DFT results

A neutral tin interstitial in Sn2GeSi (Pm, No. 6) (24-atom cell, from the pure elements) was studied in PET-OMat-S (machine-learned potential), where its E_form equals 1.8 eV. Ge substituting for Al in Zn7Al (Fm-3m) (1 in 4) was studied in DFT (LDA), where its DOS near E_F (about ±0.4 eV) equals 0.295 states/eV per atom.